Simulation summary

[optB88-vdW on rev-vdW-DF2 geometries] clean aluminum (111) surface, ordered monolayer of the sulfonic acid C8H18O3S (R-SO3H → RSO3* + ½ H2, R = octyl), 4.15 molecules/nm², 2 per cell (remark: not checked against measurements; noisy by about 0.05 eV): work function of the uncoated surface = 4.21 eV